First-principles data

formula & symmetry & theory & high-frequency dielectric constant ε$_∞$ (r2SCAN) & experiment \\
\hline
hexagonal LaF$_3$ & #176 & r2SCAN & 2.41 & - \\
β-Lu$_2$Si$_2$O$_7$ & - & r2SCAN & 3.10 & - \\
rhombohedral CaPbO$_3$ & #161 & r2SCAN & 5.49 & - \\
ZnBe2Si3N6 & C2 & r2SCAN & 4.51 & - \\
hexagonal NaNbO$_3$ & #194 & r2SCAN & 4.37 & - \\
orthorhombic LaMoN$_3$ & #40 & r2SCAN & 9.26 & - \\
tetragonal MgSe & #140 & r2SCAN & 4.21 & MgSe (rock salt, Fm-3m): electronic permittivity = 5.9 \\
triclinic VAsO$_5$ & #1 & r2SCAN & 3.13 & - \\
cubic AlF$_3$ & #214 & r2SCAN & 1.62 & - \\
monoclinic Li$_{11}$TiP$_5$ & #8 & r2SCAN & 7.66 & - \\
orthorhombic K$_4$CdO$_3$ & #44 & r2SCAN & 3.27 & - \\
tetragonal MgGa$_2$SiP$_4$ & #121 & r2SCAN & 8.71 & - \\